We ran rev-vdW-DF2 on PtSSe (No. 12) (+2.4% biaxial strain in (100), no Poisson relaxation) and found that its lowest Γ-point phonon frequency excluding acoustic modes (imaginary reported as negative) is 94.11 cm-1.
When K2Zn2AsSb (P-6m2) is calculated with PBEsol, the lowest Γ-point phonon frequency excluding acoustic modes (imaginary reported as negative) is 42.37 cm-1.
When Hf2SnSb3 (P-4m2) (+1.5% biaxial strain in the (100) plane) is calculated with PBEsol, the lowest Γ-point phonon frequency excluding acoustic modes (imaginary reported as negative) is 58.11 cm-1.
When MgZnSeS (P1) (-2.4% biaxial strain in the (001) plane) is calculated with PBEsol, the lowest Γ-point phonon frequency excluding acoustic modes (imaginary reported as negative) is 44.61 cm-1, the direction-averaged optical dielectric constant is 5.930 and the orientationally averaged refractive index in the long-wavelength limit is 2.435.
When AsSeBr (P21/m) (on the lattice of AsSeCl) is calculated with rVV10, the lowest Γ-point phonon frequency excluding acoustic modes (imaginary reported as negative) is 69.88 cm-1.
We ran PET-OMat-S (machine-learned potential) on TiMoN2 (P312) and found that its lowest Γ-point phonon frequency excluding acoustic modes (imaginary reported as negative) is 131.0 cm-1.
We ran PBEsol on SnZn₂SiAs₄ (No. 121) (biaxial ε∥ = +0.8%, (001) plane) and found that its lowest Γ-point phonon frequency excluding acoustic modes (imaginary reported as negative) is 64.16 cm-1.
We ran PBEsol on NaLiTeO4 (I-4) (+2.4% uniaxial strain along [110], other dimensions held) and found that its lowest Γ-point phonon frequency excluding acoustic modes (imaginary reported as negative) is 133.5 cm-1.
When K₂RbCsI₄ (No. 10) (at 1 gigapascals) is calculated with PBEsol, the lowest Γ-point phonon frequency excluding acoustic modes (imaginary reported as negative) is 20.47 cm-1, the direction-averaged optical dielectric constant is 3.056 and the orientationally averaged refractive index in the long-wavelength limit is 1.748.
We ran HSE06 on Li₂CaSiSTe₃ (No. 8) and found that its lowest Γ-point phonon frequency excluding acoustic modes (imaginary reported as negative) is 63.73 cm-1.
When NiAs-type NbS (P63/mmc) (+1.5% biaxial strain in the (10-10) plane) is calculated with HISS, the lowest Γ-point phonon frequency excluding acoustic modes (imaginary reported as negative) is 148.6 cm-1.
We ran SevenNet-l3i5 (machine-learned potential) on AlAg (No. 198) and found that its lowest Γ-point phonon frequency excluding acoustic modes (imaginary reported as negative) is 62.83 cm-1.